First-principles data

[r²SCAN] low-density amorphous InGaZnO₄ (5.53 g/cm³), O atom (bonded to 1 Ga and 3 Zn; 3.59 Å from the defect) at an O vacancy (charge +2; the missing O was bonded to 2 In and 1 Ga; nearest metals In at 2.1 Å, In at 2.5 Å, Ga at 2.6 Å, Ga at 3.2 Å and Zn at 3.6 Å) (remark: such values missed their lab check; a learned potential made the glass; includes a lasting rearrangement of the glass): ¹⁷O C_Q = 2.65 MHz, asymmetry parameter η of the electric field gradient tensor = 0.27
[LAK on r2SCAN geometries] amorphous In-Ga-Zn oxide (In:Ga:Zn = 2:1:2), O atom (bonded to 2 In and 2 Zn; 3.76 Å from the defect) at interstitial H (charge +1; as a hydroxyl; nearest metals Ga at 2.3 Å, Ga at 2.5 Å, Zn at 2.7 Å, Ga at 3.3 Å and In at 3.3 Å) (remark: such values missed their lab check; a learned potential made the glass; includes a lasting rearrangement of the glass): ¹⁷O C_Q = 1.85 MHz
[HSE06 on r2SCAN geometries] amorphous InGaZnO_x (In/Ga/Zn molar ratio 3/1/2), O atom (bonded to 3 In and 1 Zn; 3.64 Å from the defect) at an O vacancy (charge +2; the missing O was bonded to 2 In and 1 Zn; nearest metals Zn at 2.0 Å, In at 2.3 Å, In at 2.6 Å, Ga at 3.2 Å and Zn at 3.3 Å) (remark: such values missed their lab check; a learned potential made the glass): ¹⁷O C_Q = -2.10 MHz
[r²SCAN] In-Zn-O in the amorphous phase (In:Zn at. ratio 1:5), O atom (bonded to 4 Zn; 3.32 Å from the defect) at interstitial H (charge +1; as a hydroxyl; nearest metals Zn at 2.4 Å, In at 2.8 Å, Zn at 2.8 Å, Zn at 2.8 Å and In at 2.9 Å) (remark: such values missed their lab check; a learned potential made the glass; includes a lasting rearrangement of the glass): ¹⁷O C_Q = 1.55 MHz, asymmetry parameter η of the electric field gradient tensor = 0.70
[r²SCAN] amorphous In-Ga-Zn oxide (In:Ga:Zn = 2:2:1), O atom (bonded to 2 Ga and 1 Zn; 3.50 Å from the defect) at interstitial H (charge -1; as a hydroxyl; nearest metals Zn at 2.5 Å, In at 2.7 Å, In at 2.8 Å, Ga at 2.9 Å and Zn at 2.9 Å) (remark: such values missed their lab check; a learned potential made the glass; it may ionize in a larger cell; metals trap two of the electrons, and in HSE06 such forms are almost never as stable as charge +1; includes a lasting rearrangement of the glass): ¹⁷O C_Q = 3.99 MHz, asymmetry parameter η of the electric field gradient tensor = 0.43
[r²SCAN] amorphous InGaZnO_x (In/Ga/Zn molar ratio 2/1/3), O atom (bonded to 1 In, 1 Ga and 2 Zn at 1.90 to 2.61 Å), quenched structure 1, no defects (remark: such values missed their lab check; a learned potential made the glass): ¹⁷O C_Q = -1.76 MHz, asymmetry parameter η of the electric field gradient tensor = 0.80
[LAK on r2SCAN geometries] amorphous InGaZnO_x (In/Ga/Zn molar ratio 1/1/2), O atom (bonded to 1 In and 2 Zn at 1.91 to 2.04 Å), quenched structure 2, no defects (remark: such values missed their lab check; a learned potential made the glass): ¹⁷O C_Q = -2.24 MHz
[HSE06 on r2SCAN geometries] amorphous In-Ga-Zn oxide (In:Ga:Zn = 3:1:1), O atom (neighbours Ga at 1.90 Å (which has 4 O), Zn at 1.96 Å (3 O), Zn at 2.11 Å (5 O), In at 2.14 Å (5 O); 2.59 Å from the defect) at an O vacancy holding one H (charge +1; as H on metal; the missing O was bonded to 2 In and 2 Zn; nearest metals Zn at 2.0 Å, In at 2.1 Å, In at 2.4 Å, Zn at 2.6 Å and Zn at 3.1 Å) (remark: such values missed their lab check; a learned potential made the glass): ¹⁷O C_Q = 2.79 MHz, asymmetry parameter η of the electric field gradient tensor = 0.26
[r²SCAN] Ga-Zn-O in the amorphous phase (Ga:Zn at. ratio 1:1), O atom (bonded to 1 Ga and 3 Zn; 2.67 Å from the defect) at interstitial H (charge -1; as H on metal; nearest metals Zn at 1.7 Å, Zn at 1.9 Å, Zn at 2.3 Å, Zn at 2.8 Å and Zn at 3.0 Å) (remark: such values missed their lab check; a learned potential made the glass; usually not the lowest form at this charge; includes a lasting rearrangement of the glass): ¹⁷O C_Q = 2.15 MHz, asymmetry parameter η of the electric field gradient tensor = 0.71
[r²SCAN] amorphous InGaZnO_x (In/Ga/Zn molar ratio 1/4/1), O atom (bonded to 2 In and 1 Ga; 3.23 Å from the defect) at interstitial H (charge +1; as a hydroxyl; nearest metals Ga at 2.5 Å, Zn at 2.5 Å, In at 3.0 Å, Ga at 3.4 Å and In at 3.4 Å) (remark: such values missed their lab check; a learned potential made the glass): ¹⁷O C_Q = 6.38 MHz, asymmetry parameter η of the electric field gradient tensor = 0.32
[HSE06 on r2SCAN geometries] amorphous In-Ga-Zn oxide (In:Ga:Zn = 1:1:4), O atom (bonded to 1 In and 4 Zn; to 1 In and 3 Zn without the defect; 3.88 Å from the defect) at interstitial H (charge -1; as a hydroxyl; nearest metals Zn at 2.2 Å, Zn at 2.3 Å, In at 2.5 Å, Zn at 2.7 Å and Zn at 2.9 Å) (remark: such values missed their lab check; a learned potential made the glass; metals trap two of the electrons, and in HSE06 such forms are almost never as stable as charge +1; includes a lasting rearrangement of the glass): ¹⁷O C_Q = 2.36 MHz
[HSE06 on r2SCAN geometries] amorphous InGaZnO_x (In/Ga/Zn molar ratio 1/3/2), O atom (neighbours Ga at 1.88 Å (which has 5 O), Ga at 2.10 Å (5 O), In at 2.27 Å (6 O), In at 2.36 Å (4 O); 1.99 Å from the defect) at an O vacancy holding one H (charge -1; as H on metal; the missing O was bonded to 1 In, 1 Ga and 2 Zn; nearest metals Ga at 1.5 Å, Zn at 1.9 Å, Zn at 2.6 Å, In at 2.7 Å and Ga at 3.6 Å) (remark: such values missed their lab check; a learned potential made the glass; it may ionize in a larger cell; metals trap two of the electrons, and in HSE06 such forms are almost never as stable as charge +1): ¹⁷O C_Q = -3.44 MHz, asymmetry parameter η of the electric field gradient tensor = 0.55
[HSE06 on r2SCAN geometries] amorphous In-Ga oxide (In:Ga = 3:1), O atom (bonded to 3 In and 1 Ga; to 2 In and 1 Ga without the defect; 3.46 Å from the defect) at interstitial H (charge -1; as H on metal; nearest metals In at 1.8 Å, In at 2.0 Å, Ga at 3.3 Å, Ga at 3.4 Å and Ga at 3.5 Å) (remark: such values missed their lab check; a learned potential made the glass; usually not the lowest form at this charge; includes a lasting rearrangement of the glass): ¹⁷O C_Q = 2.56 MHz
[r2SCAN with semicore states] amorphous InGaZnO_x (In/Ga/Zn molar ratio 2/1/1), O atom (bonded to 2 In and 2 Zn at 1.99 to 2.21 Å), quenched structure 6, no defects (remark: such values missed their lab check; a learned potential made the glass): ¹⁷O C_Q = 4.54 MHz
[LAK on r2SCAN geometries] amorphous In-Zn oxide (In:Zn = 2:1), O atom (bonded to 3 In and 1 Zn; to 4 In and 1 Zn without the defect; 3.99 Å from the defect) at an O vacancy (charge 0; the missing O was bonded to 3 In; nearest metals In at 1.7 Å, In at 1.8 Å, In at 2.8 Å, In at 3.3 Å and In at 3.7 Å) (remark: such values missed their lab check; a learned potential made the glass): ¹⁷O C_Q = 2.35 MHz
[r²SCAN] In-Zn-O in the amorphous phase (In:Zn at. ratio 5:1), O atom (bonded to 3 In; 3.05 Å from the defect) at an O vacancy holding two H (charge +2; as one H on metal and a hydroxyl; the missing O was bonded to 3 In; nearest metals In at 2.1 Å, In at 2.1 Å, In at 2.3 Å, In at 3.4 Å and In at 3.6 Å) (remark: such values missed their lab check; a learned potential made the glass; includes a lasting rearrangement of the glass): ¹⁷O C_Q = 5.13 MHz, asymmetry parameter η of the electric field gradient tensor = 0.62
[LAK on r2SCAN geometries] amorphous In-Ga-Zn oxide (In:Ga:Zn = 4:2:3), O atom (bonded to 3 In and 1 Zn; 3.00 Å from the defect) at an O vacancy (charge +2; the missing O was bonded to 2 In and 1 Ga; nearest metals In at 2.3 Å, In at 2.3 Å, Ga at 2.4 Å, Zn at 2.6 Å and Zn at 3.4 Å) (remark: such values missed their lab check; a learned potential made the glass): ¹⁷O C_Q = -2.64 MHz
[HSE06 on r2SCAN geometries] amorphous InGaZnO_x (In/Ga/Zn molar ratio 1/2/1), O atom (bonded to 3 Ga; 3.35 Å from the defect) at an O vacancy (charge 0; the missing O was bonded to 2 Ga and 1 Zn; nearest metals Ga at 1.5 Å, Ga at 1.6 Å, Zn at 2.1 Å, Zn at 3.4 Å and Ga at 3.5 Å) (remark: such values missed their lab check; a learned potential made the glass): ¹⁷O C_Q = 5.89 MHz
[LAK on r2SCAN geometries] In-Zn-O in the amorphous phase (In:Zn at. ratio 1:1), O atom (bonded to 2 In and 2 Zn; 2.88 Å from the defect) at an O vacancy holding two H (charge +2; as one H on metal and a hydroxyl; the missing O was bonded to 2 In and 1 Zn; nearest metals Zn at 1.9 Å, In at 2.0 Å, In at 2.3 Å, In at 3.2 Å and In at 3.4 Å) (remark: such values missed their lab check; a learned potential made the glass): ¹⁷O C_Q = 2.12 MHz
[r²SCAN] In-Ga-O in the amorphous phase (In:Ga at. ratio 1:1), O atom (bonded to 3 In; 2.71 Å from the defect) at an O vacancy holding one H (charge -1; as H on metal; the missing O was bonded to 4 In; nearest metals In at 2.1 Å, In at 2.3 Å, In at 2.3 Å, In at 2.6 Å and Ga at 3.1 Å) (remark: such values missed their lab check; a learned potential made the glass; it may ionize in a larger cell; metals trap two of the electrons, and in HSE06 such forms are almost never as stable as charge +1): ¹⁷O C_Q = 4.96 MHz, asymmetry parameter η of the electric field gradient tensor = 0.47
[r²SCAN] amorphous In-Ga oxide (In:Ga = 1:5), O atom (bonded to 1 In and 2 Ga at 1.83 to 2.16 Å), defect-free, quenched sample 1 (remark: such values missed their lab check; a learned potential made the glass): ¹⁷O C_Q = 4.59 MHz, asymmetry parameter η of the electric field gradient tensor = 0.87
[HSE06 on r2SCAN geometries] amorphous Ga2O3, O atom (bonded to 3 Ga at 1.86 to 1.90 Å), defect-free, quenched sample 1 (remark: such values missed their lab check; a learned potential made the glass): ¹⁷O C_Q = 6.64 MHz
[LAK on r2SCAN geometries] amorphous Ga-Zn oxide (Ga:Zn = 1:2), O atom (bonded to 1 Ga and 2 Zn; 3.32 Å from the defect) at an O vacancy (charge +2; the missing O was bonded to 4 Zn; nearest metals Zn at 2.2 Å, Zn at 2.6 Å, Zn at 3.0 Å, Ga at 3.1 Å and Zn at 3.2 Å) (remark: such values missed their lab check; a learned potential made the glass): ¹⁷O C_Q = 3.97 MHz
[r²SCAN] In-Zn-O in the amorphous phase (In:Zn at. ratio 1:3), O atom (bonded to 2 In and 2 Zn; 2.62 Å from the defect) at an O vacancy (charge +2; the missing O was bonded to 1 In and 4 Zn; nearest metals Zn at 2.0 Å, Zn at 2.0 Å, In at 2.3 Å, Zn at 2.8 Å and Zn at 2.9 Å) (remark: such values missed their lab check; a learned potential made the glass; the sign means little, as η is near 1): ¹⁷O C_Q = -2.19 MHz, asymmetry parameter η of the electric field gradient tensor = 0.98
[r²SCAN] Ga-Zn-O in the amorphous phase (Ga:Zn at. ratio 5:1), O atom (bonded to 3 Ga; 2.86 Å from the defect) at interstitial H (charge -1; as a hydroxyl; nearest metals Ga at 2.3 Å, Zn at 2.8 Å, Ga at 3.0 Å, Ga at 3.1 Å and Ga at 3.1 Å) (remark: such values missed their lab check; a learned potential made the glass; metals trap two of the electrons, and in HSE06 such forms are almost never as stable as charge +1): ¹⁷O C_Q = -5.19 MHz, asymmetry parameter η of the electric field gradient tensor = 0.73
[LAK on r2SCAN geometries] amorphous InGaZnO_x (In/Ga/Zn molar ratio 5/1/3), O atom (bonded to 2 In and 1 Zn; 3.96 Å from the defect) at interstitial H (charge -1; as H on metal; nearest metals In at 2.0 Å, In at 2.0 Å, Zn at 2.4 Å, Zn at 2.8 Å and In at 3.6 Å) (remark: such values missed their lab check; a learned potential made the glass; usually not the lowest form at this charge): ¹⁷O C_Q = 4.06 MHz
[LAK on r2SCAN geometries] amorphous InGaZnO_x (In/Ga/Zn molar ratio 5/1/6), O atom (bonded to 4 In; 3.56 Å from the defect) at an O vacancy (charge +2; the missing O was bonded to 4 In; nearest metals In at 1.7 Å, In at 2.1 Å, In at 2.3 Å, In at 2.5 Å and Zn at 3.2 Å) (remark: such values missed their lab check; a learned potential made the glass; includes a lasting rearrangement of the glass): ¹⁷O C_Q = 3.22 MHz
[LAK on r2SCAN geometries] amorphous In-Ga-Zn oxide (In:Ga:Zn = 10:1:1), O atom (bonded to 4 In; 3.34 Å from the defect) at an O vacancy holding two H (charge 0; as two H on metals; the missing O was bonded to 4 In; nearest metals In at 2.1 Å, In at 2.2 Å, In at 2.3 Å, In at 2.3 Å and In at 3.4 Å) (remark: such values missed their lab check; a learned potential made the glass): ¹⁷O C_Q = -2.26 MHz
[HSE06 on r2SCAN geometries] am-In₂O₃, O atom (bonded to 4 In; to 3 In without the defect; 3.94 Å from the defect) at interstitial H (charge -1; as H on metal; nearest metals In at 1.8 Å, In at 1.9 Å, In at 3.2 Å, In at 3.3 Å and In at 3.4 Å) (remark: such values missed their lab check; a learned potential made the glass; usually not the lowest form at this charge; includes a lasting rearrangement of the glass): ¹⁷O C_Q = 2.14 MHz
[r2SCAN with semicore states] amorphous InGaZnO_x (In/Ga/Zn molar ratio 1/3/6), O atom (bonded to 1 In and 2 Ga at 1.83 to 2.13 Å), quenched structure 2, no defects (remark: such values missed their lab check; a learned potential made the glass): ¹⁷O C_Q = 4.60 MHz
[HSE06 on r2SCAN geometries] In-Ga-O in the amorphous phase (In:Ga at. ratio 1:2), O atom (bonded to 2 In and 1 Ga; 2.60 Å from the defect) at interstitial H (charge -1; as H on metal; nearest metals In at 1.9 Å, In at 1.9 Å, Ga at 2.7 Å, Ga at 2.8 Å and Ga at 3.3 Å) (remark: such values missed their lab check; a learned potential made the glass; usually not the lowest form at this charge): ¹⁷O C_Q = 5.85 MHz